| Compound | Space group | Method | Result |
|---|---|---|---|
| Sc2Ru5B4 | Pbam | r²SCAN | ρλ figure of merit along the worst transport axis 74.0 ×10⁻¹⁶ Ω m² |
| orthorhombic CaHfNi₂Al₄ | Amm2 | r²SCAN | ρλ figure of merit along the worst transport axis 32.1 ×10⁻¹⁶ Ω m² |
| tetragonal Ta₂RhPt | I4/mmm | r²SCAN | bare plasma frequency ω_pl 6.94 eV; square root of the mean-square Fermi velocity 6.75 ×10⁵ m/s; ρ_0 × λ 7.38 ×10⁻¹⁶ Ω m²; lowest Drude plasma frequency 6.76 eV; maximum plasma frequency 7.27 eV; resistivity × MFP along the best axis 7.33 ×10⁻¹⁶ Ω m² |
| Co3AlO6 | C2/m | HSE | computed E_g 0.44 eV |